| Crystal | Space group | Case | Functional | Result |
|---|---|---|---|---|
| CsZnBr3 | C2/m | - | r2SCAN+rVV10 | electron density of states mass 0.37 m_e; effective density of conduction states at 300 K 5.7e+18 per cm³; distance to the next conduction band 0.89 eV; hole mass 1.7 m_e; hole density of states mass 2.1 m_e; effective density of valence states at 300 K 7.8e+19 per cm³ |
| C<sub>13</sub>H<sub>9</sub>BrN<sub>4</sub> | #9 | - | r2SCAN+rVV10 | electron effective mass 5.30 m_e |
| AlAu<sub>4</sub>Cu<sub>2</sub>Y | #166 | - | r2SCAN | mean Bader charge (Y) 1.88 e; mean Bader charge (Cu) 0.23 e; mean Bader charge (Au) -1.07 e; mean Bader charge (Al) 1.95 e |
| CBTSe | #23 | - | r2SCAN+rVV10 | distance to the next valence band 1.21 eV |
| V<sub>2</sub>AmYO<sub>8</sub> | #119 | - | HSE06 | calculated least direct gap 2.93 eV |
| C<sub>4</sub>H<sub>12</sub>AgNS<sub>5</sub> | #9 | - | r2SCAN+rVV10 | electron mass (along c) 0.76 m_e; electron mass (along b) 25 m_e; electron mass (normal to the bc plane) 40 m_e |
| BiLa<sub>4</sub>Te<sub>3</sub> | #65 | - | r2SCAN+rVV10 | formation energy -1.72 eV/atom |
| Na<sub>3</sub>PoF | #221 | - | r2SCAN | calculated band gap 2.09 eV |
| Be<sub>9</sub>Ta<sub>2</sub>Ti | #166 | - | r2SCAN | mean Bader basin volume (Ti) 11.1 Å³; mean Bader basin volume (Ta) 17.4 Å³; mean Bader basin volume (Be) 8.8 Å³ |
| HgTlO | #12 | - | r2SCAN+rVV10 | volume 23.0 Å³/atom |
| Ir<sub>4</sub>MgSr<sub>2</sub>Ge<sub>3</sub> | #115 | - | r2SCAN | absorption of a small sphere in water (400 to 700 nm) 17 μm²/μm³; absorption of a small sphere in water (700 to 1350 nm) 5.3 μm²/μm³ |
| TeSe<sub>2</sub> | #166 | - | r2SCAN+SOC | valence spin splitting 0.00 meV; valence spin splitting coefficient α 0.00 eV Å; conduction spin splitting 0.00 meV; conduction spin splitting coefficient α 0.00 eV Å |
| AuMn<sub>2</sub>Zr<sub>3</sub> | #123 | - | r2SCAN | states at the Fermi level per eV per atom of its element (Zr 4d) 0.80; states at the Fermi level per eV per atom of its element (Mn 3d) 0.45; states at the Fermi level per eV per atom of its element (Au 5d) 0.078 |
| Cs<sub>2</sub>BO<sub>3</sub>H | #62 | - | r2SCAN | field gradient Vzz (H) 2.89 ×10²¹ V/m²; field gradient's asymmetry (H) 0.04; quadrupole coupling size (H) 0.200 MHz; highest NQR line (H) 0.152 MHz; field gradient Vzz (B) 2.45 ×10²¹ V/m²; field gradient's asymmetry (B) 0.75 |
| LaY2Ir9 | R-3m | 193Ir Mössbauer spectrum | r2SCAN | mean isomer shift against Ir metal 0.93 mm/s |
| SrCuVO4(OH) | P212121 | - | r2SCAN+U | quadrupole coupling size (Cu) 81.7 MHz; highest NQR line (Cu) 42.6 MHz; field gradient Vzz (V) 3.08 ×10²¹ V/m²; field gradient's asymmetry (V) 0.33; quadrupole coupling size (V) 3.87 MHz; highest NQR line (V) 0.819 MHz |
| Al<sub>9</sub>Ni<sub>3</sub>Zr<sub>2</sub> | #15 | - | r2SCAN | plasma frequency 2.17 eV; rms Fermi velocity 2.68 ×10⁵ m/s; resistivity times mean free path 30.6 ×10⁻¹⁶ Ω m²; lowest plasma frequency 1.66 eV; highest plasma frequency 2.72 eV; resistivity times mean free path along best axis 20.1 ×10⁻¹⁶ Ω m² |
| BiNbZr<sub>2</sub> | #123 | - | r2SCAN | electrons per atom (filled shells, Zr 4d) 3.1; band centre from the Fermi level (filled shells, Zr 4d) -1.70 eV; electrons per atom (filled shells, Nb 4d) 4.4; band centre from the Fermi level (filled shells, Nb 4d) -1.32 eV; electrons per atom (filled shells, Bi 6s) 1.6; band centre from the Fermi level (filled shells, Bi 6s) -11.79 eV |
| La2ZnAl | Fm-3m | - | r2SCAN | unscreened plasma energy of free electrons 3.09 eV; lowest plasmon 11.83 eV; plasmonic quality −ε1/ε2 at 633 nm 0.06; sunlight absorbed by an opaque piece 39 %; daylight through a 10 nm film 18 %; mean interband ε2 from 800 to 2500 nm 37 |
| MnP<sub>2</sub>S<sub>6</sub> | #15 | - | r2SCAN | electron mass (at 3° from the normal to the bc plane) 1.3 m_e; electron mass (along b) 2.8 m_e; electron mass (at 3° from c) 3.6 m_e |
| VRb<sub>2</sub>I<sub>2</sub>Cl<sub>4</sub> | #139 | - | r2SCAN+U+rVV10 | electron effective mass 2.70 m_e |
| TiZnMg<sub>30</sub>O<sub>32</sub> | #123 | - | r2SCAN+U | site moments (Ti) 1.34 μB |
| AuY<sub>4</sub>Se<sub>2</sub>S | #10 | - | r2SCAN | mean Bader basin volume (Y) 15.8 Å³; mean Bader basin volume (Au) 35.8 Å³; mean Bader basin volume (Se) 32.1 Å³; mean Bader basin volume (S) 28.7 Å³ |
| Mn5SnCl12 | C2/m | - | r2SCAN+U+rVV10 shifted to the HSE06 gap | onset of direct absorption at 1 per μm 4.32 eV; calculated onset above band gap 0.28 eV; onset of direct absorption at 10 per μm 4.87 eV; direct absorption at 589 nm 0.00 per μm; efficiency of an ideal solar cell 0.5 μm thick by direct absorption 0.0 % |